Calculated properties

[BEEF-vdW on rev-vdW-DF2 geometries] Cu(111) (clean surface), ordered monolayer of the thiol C6HF5S (R-SH → RS* + ½ H2, R = pentafluorophenyl), 1-molecule cell, 2.6 molecules/nm² (remark: not checked against measurements; without the metal adatoms that real thiolates bind): reaction energy per molecule relative to the uncoated surface and gas-phase molecules (negative = favorable) = -0.96 eV